With rev-vdW-DF2, we obtain for the reaction MoBr* + H* → Mo* + HBr* on Mo/Si-terminated tetragonal MoSi2(110) (remark: a lower path, on which other bonds change too, may exist) a length of the breaking Mo-Br bond in the transition state of 4.62 Å, a bromine-hydrogen distance in the activated complex (bond being formed) of 1.60 Å, a magnitude of the imaginary frequency at the transition state in the rigid-slab approximation of 348 cm⁻¹, a net adsorbate charge at the transition state from Bader analysis of -0.31 e and a ΔZPE‡ (forward) of -0.06 eV.